Si: the Si(001) surface with 2 As and 4 H added, structure 1d2a0a / r2SCAN / energy difference ΔE with respect to the starting configuration: -0.86 eV
HfO2: polar orthorhombic HfO2 with 1 Al added, and 1 Hf and 2 O removed, in charge state +1, structure d3f527 / PBEsol / energy difference ΔE with respect to the starting configuration: -0.22 eV